compound, space group, case, theory, remark, heat of formation [eV/atom], measured
Co3NiB2, #65, -, SevenNet-0 (machine-learned potential), -, -0.28, -
CoMnAs2, #31, -, SevenNet-0 (machine-learned potential), -, -0.32, -
BNbO4, I41/amd, -, PBEsol, -, -2.70, -
Si7GeC3Sn3, #8, -, SCAN, doubtful: it includes the strain energy of another functional's geometry, 0.52, -
MoWCr2Si8, #2, -, PBEsol, -, -0.48, -
Mg2GeSiO6, #146, -, PBE+D3(BJ), -, -2.46, -
Co4HfZrSi3Ge, #38, -, WC, -, -0.73, -
Ti2Si3C5, #160, -, PBE, doubtful: it includes the strain energy of another functional's geometry, -0.14, -
W4MoN5, #38, -, LDA, doubtful: it includes the strain energy of another functional's geometry, -0.54, -
Na3LiAl4O8, #5, -, PBEsol, -, -2.65, -
ScBN2, #26, -, MACE-MPA-0 (machine-learned potential), -, -1.06, -
In2Al3As5, C2, -, LDA, -, -0.39, -
PtPd3Ge4, #36, -, PBE, doubtful: it includes the strain energy of another functional's geometry, -0.45, -
CdZnSSe, Pmc21, -, PBEsol, -, -0.64, -
Li2TaNbO6, #5, -, LDA, -, -2.93, -
CdPbSSe, #160, -, PBEsol, -, -0.52, -
Hf3S3Te2Se, #157, "nanosheet, 1 layer", PET-MAD-S 1.6 (machine-learned potential), doubtful: it includes the strain energy of another functional's geometry, -1.47, -
InGa3S4, -, nanosheet, PBE, doubtful: it includes the strain energy of another functional's geometry, -0.59, -
CsAlS2, #15, -, PBEsol, -, -1.36, -
MgIn2S4, Fd-3m, -, PBEsol, -, -0.86, -
MnBi2P2I2, #166, "nanosheet, 1 layer", rev-vdW-DF2, -, -0.15, -
In3GaSe3S, -, nanosheet, PBEsol, -, -0.50, -
Mg2ZnCdSn4O12, #6, -, SevenNet-0 (machine-learned potential), -, -1.76, -
chalcopyrite CdSnP2, #122, -, PBEsol, -, -0.09, formation enthalpy = -89.8 kJ/mol